{"compound": "MoN2V", "space_group": "P-3m1", "system": "+1% uniaxial strain along [0001]", "method": "GGA-PBEsol", "atomic volume [A^3/atom]": 9.2}
{"compound": "Hf3N4Zr", "space_group": "Pm-3m", "method": "MACE-MPA-0 (machine-learned potential)", "compression modulus [GPa]": 275}
{"compound": "O9Ti4Y2", "space_group": "R3", "method": "GGA-PBEsol", "density of states within about 0.4 eV of the Fermi energy [states/eV per atom]": 0.463}
{"compound": "cubic strontium manganite", "system": "at 4.5 GPa", "method": "r2SCAN meta-GGA", "isotropic Poisson ratio (VRH)": 0.223, "isotropic aggregate V_P [km/s]": 8.179, "polycrystalline transverse sound velocity [km/s]": 4.881, "elastic-constant Debye temperature T_D [K]": 729.0, "density of states within about 0.2 eV of the Fermi energy [states/eV per atom]": 0.124, "degree of spin polarisation around E_F [%]": -40.83}
{"compound": "AlInO3", "space_group": "R32", "method": "r2SCAN meta-GGA", "remark": "doubtful", "directionally averaged hole effective mass (harmonic mean) [m_e]": 1.749}
{"compound": "CdCo3O4", "space_group": "P3m1", "method": "revPBE", "net magnetic moment μ [μB/atom]": 1.12}
{"compound": "Ge2SnTe3", "space_group": "Cm", "method": "GGA-PBE", "E_f [eV/atom]": -0.14}
{"compound": "GePdPtSi", "space_group": "Pmn21", "method": "GGA-PBE", "E_f [eV/atom]": -0.54}
{"compound": "CuSrH3", "space_group": "Pm-3m", "method": "GGA-PBEsol", "E_f [eV/atom]": -0.38}
{"compound": "AlCr4CuS8", "space_group": "F-43m", "system": "-1% uniaxial strain along [111]", "method": "GGA-PBE", "net magnetic moment μ [μB/atom]": 0.86}
{"compound": "MoN6Nb5", "space_group": "P-6m2", "method": "DFT-LDA", "lattice constant a [Å]": 2.935, "lattice parameter c [Å]": 16.38, "density ρ [g cm⁻³]": 8.761, "avg. NN distance r_NN [Å]": 2.169, "smallest first-neighbour distance of nitrogen [Å]": 2.146, "distance from nitrogen to the furthest atom in its first coordination sphere [Å]": 2.191}
{"compound": "Na2TaNbO6", "space_group": "R3", "system": "-1% biaxial strain in the (0001) plane", "method": "rSCAN", "calculated smallest direct gap [eV]": 3.211}